First-principles data

Cu6Sb [P4/mmm] | r²SCAN | total magnetic moment per atom 0.00 μ_B/atom